First-principles data

1. Al$_{2}$Ga$_{2}$PAs$_{2}$Sb [No. 8], 2 + 2 superlattice: PBE Θ$_{D}$ (elastic) 342.0 K